We ran r2SCAN+D4 on GeSi4Br2 (space group P-3m1) and found that its bulk modulus K is 39 GPa.
When the (11-20) facet of Cd4HgS5 (space group R3m) is calculated with RPBE (remark: relaxed again to a volume 11% larger than its try's), the hydrogen adsorption energy calculated with the RPBE functional is 0.54 eV.
We ran r²SCAN on the (201) surface of La3Tl2 (space group P4/mbm) and found that its r²SCAN adsorption energy E_ads of molecularly adsorbed CH4 is -0.21 eV.
When Ta3AgBa4O12 (space group Im-3m) is calculated with r²SCAN, the ΔHf is -2.99 eV/atom.
We ran r²SCAN on the (10-1) facet of Co7Ge2 (space group P21/m) and found that its surface energy per unit area is 1.57 J m-2.
When Nb12Ba4O19 (space group Cmmm) is calculated with r²SCAN, the calculated density is 6.99 g/cm3, the energy above the lowest-energy combination of other phases is 18 meV/atom, the cohesion energy is 6.67 eV/atom and the DOS(EF) is 0.17 per eV per atom.
When the (0001) facet of Zr3Be2Si2Bi2 (space group P-3m1) is calculated with r²SCAN, the surface energy per unit area is 0.06 J m-2.
When the (11-22) facet of LaAl2 (lanthanum dialuminide) (space group P6/mmm) is calculated with r²SCAN, the surface energy per unit area is 1.12 J m-2.
When Tl4V2O7 (thallium pyrovanadate) (space group P-3m1) is calculated with r²SCAN, the stabilisation energy of the self-trapped hole relative to the delocalised hole is 0.10 eV and the hole polaron level above the VBM is 0.80 eV.
We ran r²SCAN on Hf13C8P3S3 (space group P3m1) and found that its calculated density is 10.61 g/cm3, its cohesion energy is 7.29 eV/atom and its DOS(EF) is 0.281 per eV per atom.
We ran r²SCAN on NiMgGd2O6 (space group P21/c) and found that its G is 93 GPa and its Young's modulus is 237 GPa.
When the (11-20) surface of W2Te3Se (space group P3m1) is calculated with r2SCAN+rVV10, the surface energy per unit area is 1.22 J m-2.
When AgF3 (space group P21/c) is calculated with r²SCAN, the bulk modulus K is 21 GPa.
When SnSrS2 (space group R-3m) is calculated with r²SCAN, the net magnetization is 0.00 Bohr magnetons per atom.
We ran r²SCAN on the (11-22) facet of Al3MnTa2 (space group P63/mmc) and found that its E_vac − EF is 4.33 eV.
When Rh3Te8 (space group R-3) is calculated with r2SCAN+rVV10, the net magnetization is 0.00 Bohr magnetons per atom.